We ran r2SCAN+rVV10 on SiH2(NHtBu)2 adsorbed on Si(110), with one H on each top Si atom (coverage 0.60 per nm², intact) and found that its Bader charge on the adsorbate (net, positive for electron loss) is -0.01 e and its adsorption-induced vacuum level shift is -0.12 eV.
We ran rev-vdW-DF2 on chd adsorbed on Ru(0001) precovered with 2.9 CH2CHCH2 per nm² (1.02 nm² cell, chd: 1,3-cyclohexadiene) and found that its Bader charge on the adsorbate (net) is -0.53 e, its work-function difference between the surface with and without the adsorbate is -0.19 eV and its highest harmonic vibrational frequency of the adsorbate is 3030 cm⁻¹.